1. Sb₂Se₂Te₃ (Cm): LDA (remark: doubtful: the cell and its end members may not have kept one structure) ΔE_mix vs. C2/m Sb₂Te₅ and C2/m Sb₂Se₅ 18.10 meV/atom
2. Sb2TeSe4 (C2/m): SevenNet-l3i5+D3(BJ) (machine-learned potential) (remark: doubtful: the cell and its end members may not have kept one structure) ΔE_mix vs. C2/m Sb₂Te₅ and C2/m Sb₂Se₅ -53.95 meV/atom